With rev-vdW-DF2, we obtain for the decomposition of adsorbed Ta(NH)I3 to adsorbed Ta(NH)I2 and adsorbed I on the nitrogen-terminated (10-11) face of ε-TaN (remark: an earlier saddle may be higher; a reactant or product has no intact minimum) a breaking Ta-I bond distance at the TS of 3.79 Å, an imaginary frequency of the transition state (magnitude, rigid slab) of 4 1/cm and a net Bader charge on the adsorbate in the activated complex of -0.64 e.
Calculations on the elementary step TaI* + H* → Ta* + HI* on Al3Ta(110) with Al termination with rev-vdW-DF2 yield a breaking Ta-I bond distance at the TS of 5.64 Å, an iodine-hydrogen distance in the activated complex (bond being formed) of 1.68 Å, an imaginary frequency of the transition state (magnitude, rigid slab) of 118 1/cm, a net Bader charge on the adsorbate in the activated complex of -0.56 e and a zero-point vibrational energy correction to the forward reaction barrier of -0.04 eV.